MoCl5 adsorbed on a full inhibitor layer of 2,2,6,6-tetramethyl-3,5-heptanedione (enol) (bound by Hthd + NH2* → C11H19O2* + NH3; 1.7 per nm²) on amorphous Si$_{3}$N$_{4}$ with 4.3 NH$_{2}$ and 4.3 NH per 100 Å² of surface (in-plane cell area 1.16 nm²) was studied in transition-state theory on rev-vdW-DF2//r2SCAN+rVV10 (remark: not checked against measurements; its electronic state is in doubt; one patch of a glass that a learned potential made; the slab has a lower form; with estimated vibrations), where its Arrhenius activation energy of molecular desorption (400 °C) equals 0.56 eV, its log10 of the rate constant of molecular desorption in s⁻¹ (250 °C) equals 11.0, its log10 of the rate constant of molecular desorption in s⁻¹ (400 °C) equals 12.2 and its log10 of the rate constant of molecular desorption in s⁻¹ (550 °C) equals 12.9.

Tricarbonyl(trimethylenemethane)ruthenium adsorbed on a full inhibitor layer of HCOOH (bound by HCOOH + OH* → CHO2* + H2O; 4.1 per nm²), less one molecule per cell, on a-SiO$_{2}$ (4.1 OH/nm²) (in-plane cell area 1.45 nm²) was studied in transition-state theory on optB88-vdW//r2SCAN+rVV10 (remark: not checked against measurements; one patch of a glass that a learned potential made; the slab has a lower form; with estimated vibrations), where its Arrhenius activation energy of molecular desorption (250 °C) equals 0.62 eV, its log10 of the rate constant of molecular desorption in s⁻¹ (150 °C) equals 10.1, its log10 of the rate constant of molecular desorption in s⁻¹ (250 °C) equals 11.5 and its log10 of the rate constant of molecular desorption in s⁻¹ (350 °C) equals 12.5.

Within transition-state theory on optB88-vdW//r2SCAN+rVV10, MoO2Cl2 adsorbed on a full inhibitor layer of (dimethylamino)trimethylsilane (bound by SiMe3(NMe2) → SiC5H14N* + ½ H2; 1.9 per nm²), less one molecule per cell, on Ru(0001) (clean surface) (in-plane cell area 1.57 nm²) (remark: not checked against measurements; with estimated vibrations) is found to have a Arrhenius activation energy of molecular desorption (400 °C) of 3.00 eV, a log10 of the rate constant of molecular desorption in s⁻¹ (250 °C) of -11.6, a log10 of the rate constant of molecular desorption in s⁻¹ (400 °C) of -5.1 and a log10 of the rate constant of molecular desorption in s⁻¹ (550 °C) of -1.0.

Within transition-state theory on r2SCAN+rVV10, methoxo(methyl)bis(methylcyclopentadienyl)hafnium adsorbed on clean TiN (100) facet (in-plane cell area 1.16 nm²) (remark: not checked against measurements) is found to have a Arrhenius activation energy of molecular desorption (250 °C) of 1.32 eV, a log10 of the prefactor of molecular desorption in s⁻¹ (250 °C) of 20.5, a log10 of the rate constant of molecular desorption in s⁻¹ (150 °C) of 4.7, a log10 of the rate constant of molecular desorption in s⁻¹ (250 °C) of 7.7, a log10 of the rate constant of molecular desorption in s⁻¹ (350 °C) of 9.8 and a log10 of the rate constant of molecular desorption in s⁻¹ (450 °C) of 11.2.

Within transition-state theory on rev-vdW-DF2//r2SCAN+rVV10, bis(cyclopentadienyl)dimethylhafnium adsorbed on a full inhibitor layer of trimethoxy(propyl)silane (bound by Si(nPr)(OMe)3 → SiC5H13O2* + CH2O* + ½ H2; 2.0 per nm²) on W(110) (clean surface) (in-plane cell area 1.48 nm²) (remark: not checked against measurements; with estimated vibrations) is found to have a Arrhenius activation energy of molecular desorption (250 °C) of 0.60 eV, a log10 of the rate constant of molecular desorption in s⁻¹ (150 °C) of 10.6, a log10 of the rate constant of molecular desorption in s⁻¹ (250 °C) of 12.0 and a log10 of the rate constant of molecular desorption in s⁻¹ (350 °C) of 12.9.

MoCl5 adsorbed on a full inhibitor layer of acetic acid (bound by AcOH + OH* → C2H3O2* + H2O; 5.4 per nm²) on amorphous Al2O3 with 7.2 OH per nm² (1.11 nm² cell) was studied in transition-state theory on optB88-vdW//r2SCAN+rVV10 (remark: not checked against measurements; one patch of a glass that a learned potential made; the reference layer relaxed to a lower form; the slab has a lower form; with estimated vibrations), where its Arrhenius activation energy of molecular desorption (400 °C) equals 1.14 eV, its log10 of the rate constant of molecular desorption in s⁻¹ (250 °C) equals 8.4, its log10 of the rate constant of molecular desorption in s⁻¹ (400 °C) equals 10.9 and its log10 of the rate constant of molecular desorption in s⁻¹ (550 °C) equals 12.4.

HfCl4 adsorbed on a full inhibitor layer of acetic acid (bound by AcOH + OH* → C2H3O2* + H2O; 6.7 per nm²) on a-HfO$_{2}$ (6.7 OH/nm²) (in-plane cell area 1.19 nm²) was studied in transition-state theory on HSE06-D3(BJ)//r2SCAN+rVV10 (remark: not checked against measurements; one patch of a glass that a learned potential made; with estimated vibrations), where its Arrhenius activation energy of molecular desorption (250 °C) equals 1.56 eV, its log10 of the rate constant of molecular desorption in s⁻¹ (150 °C) equals 0.0, its log10 of the rate constant of molecular desorption in s⁻¹ (250 °C) equals 3.6 and its log10 of the rate constant of molecular desorption in s⁻¹ (350 °C) equals 6.0.